First-principles data

[r2SCAN+U] Sr₃CrTa₂O₉ (No. 164): Bader volume averaged over Sr sites = 16.0 Å³, Bader volume averaged over Cr sites = 7.5 Å³, Bader volume averaged over Ta sites = 9.1 Å³, Bader volume averaged over O sites = 12.7 Å³
[r2SCAN+U] Ba₄FeTi₂O₁₀ (No. 64): Bader volume averaged over Ba sites = 23.0 Å³, Bader volume averaged over Fe sites = 6.7 Å³, Bader volume averaged over Ti sites = 6.8 Å³, Bader volume averaged over O sites = 13.6 Å³
[r2SCAN] LaY2Al (P4/mmm): Bader volume averaged over La sites = 38.0 Å³, Bader volume averaged over Y sites = 22.8 Å³, Bader volume averaged over Al sites = 34.0 Å³
[r2SCAN+rVV10] Ba₅Ga₄Te₄S₇ (No. 44): Bader volume averaged over Ba sites = 27.0 Å³, Bader volume averaged over Ga sites = 14.9 Å³, Bader volume averaged over Te sites = 43.7 Å³, Bader volume averaged over S sites = 31.3 Å³
[r2SCAN] MgPd₂Al₃ (No. 191): Bader volume averaged over Mg sites = 7.0 Å³, Bader volume averaged over Pd sites = 30.6 Å³, Bader volume averaged over Al sites = 10.8 Å³
[r2SCAN] Fe₆NiIr (No. 123): Bader volume averaged over Fe sites = 11.0 Å³, Bader volume averaged over Ni sites = 12.7 Å³, Bader volume averaged over Ir sites = 18.5 Å³
[r2SCAN+rVV10] ordered Cd₀.₅Zn₀.₅Te (No. 115): Bader volume averaged over Cd sites = 24.1 Å³, Bader volume averaged over Zn sites = 17.2 Å³, Bader volume averaged over Te sites = 41.8 Å³
[r2SCAN] Ta₄W₃Mo₄ (No. 12): Bader volume averaged over Ta sites = 15.4 Å³, Bader volume averaged over W sites = 18.0 Å³, Bader volume averaged over Mo sites = 16.3 Å³
[r2SCAN] MgIr₂Ga (No. 225): Bader volume averaged over Mg sites = 4.5 Å³, Bader volume averaged over Ir sites = 20.6 Å³, Bader volume averaged over Ga sites = 10.4 Å³
[r2SCAN] SrPtN (No. 123): Bader volume averaged over Sr sites = 17.6 Å³, Bader volume averaged over Pt sites = 26.6 Å³, Bader volume averaged over N sites = 12.8 Å³
[r2SCAN+rVV10] Cs₂ScInTe₄ (No. 70): Bader volume averaged over Cs sites = 42.6 Å³, Bader volume averaged over Sc sites = 13.1 Å³, Bader volume averaged over In sites = 23.8 Å³, Bader volume averaged over Te sites = 55.4 Å³
[r2SCAN+U] KFeF₄ (No. 63): Bader volume averaged over K sites = 19.4 Å³, Bader volume averaged over Fe sites = 7.2 Å³, Bader volume averaged over F sites = 15.4 Å³
[r2SCAN] CsPdRu₂O₈ (No. 12): Bader volume averaged over Cs sites = 36.0 Å³, Bader volume averaged over Pd sites = 12.7 Å³, Bader volume averaged over Ru sites = 12.7 Å³, Bader volume averaged over O sites = 15.7 Å³
[r2SCAN+U] pyrochlore Yb₂V₂O₇: Bader volume averaged over Yb sites = 11.9 Å³, Bader volume averaged over V sites = 6.9 Å³, Bader volume averaged over O sites = 12.1 Å³
[r2SCAN] EuOs₂P₂ (No. 139): Bader volume averaged over Eu sites = 18.8 Å³, Bader volume averaged over Os sites = 18.0 Å³, Bader volume averaged over P sites = 16.7 Å³
[r2SCAN+rVV10] C₃₂H₂₆O₂ (No. 2): Bader volume averaged over C sites = 10.8 Å³, Bader volume averaged over H sites = 6.3 Å³, Bader volume averaged over O sites = 13.9 Å³
[r2SCAN+U] Ru-1212 (Sr₂GdCu₂RuO₈) (No. 127): Bader volume averaged over Sr sites = 16.1 Å³, Bader volume averaged over Gd sites = 13.5 Å³, Bader volume averaged over Cu sites = 9.3 Å³, Bader volume averaged over Ru sites = 9.8 Å³, Bader volume averaged over O sites = 12.0 Å³
[r2SCAN] V₅MoMn₄ (No. 123): Bader volume averaged over V sites = 11.5 Å³, Bader volume averaged over Mo sites = 17.7 Å³, Bader volume averaged over Mn sites = 14.9 Å³
[r2SCAN] Ir2CuSi (Fm-3m): Bader volume averaged over Ir sites = 16.7 Å³, Bader volume averaged over Cu sites = 8.9 Å³, Bader volume averaged over Si sites = 8.5 Å³
[r2SCAN] LaMn₂GeN (No. 63): Bader volume averaged over La sites = 20.3 Å³, Bader volume averaged over Mn sites = 13.1 Å³, Bader volume averaged over Ge sites = 22.7 Å³, Bader volume averaged over N sites = 14.2 Å³
[r2SCAN] Be₂Ge₂AsP₃ (No. 5): Bader volume averaged over Be sites = 2.4 Å³, Bader volume averaged over Ge sites = 16.7 Å³, Bader volume averaged over As sites = 27.4 Å³, Bader volume averaged over P sites = 26.2 Å³
[r2SCAN] CaCoSn3 (I4mm): Bader volume averaged over Ca sites = 15.4 Å³, Bader volume averaged over Co sites = 17.3 Å³, Bader volume averaged over Sn sites = 28.1 Å³
[r2SCAN+U] RbPu3F10 (C2/m): Bader volume averaged over Rb sites = 25.6 Å³, Bader volume averaged over Pu sites = 17.6 Å³, Bader volume averaged over F sites = 14.4 Å³
[r2SCAN+rVV10] Na₂LaInCl₆ (No. 146): Bader volume averaged over Na sites = 9.1 Å³, Bader volume averaged over La sites = 21.6 Å³, Bader volume averaged over In sites = 32.0 Å³, Bader volume averaged over Cl sites = 35.1 Å³